First-principles data

We ran r2SCAN meta-GGA on the point defect Cu_i in monoclinic hafnium dioxide in #14 (spin-polarized, total moment 1 μB at charge state +2 and 0 μB at charge state +1) (remark: such energies were too low in their lab check) and found that its vertical optical emission energy, conduction band to defect, charge +2 before capture is 1.54 eV.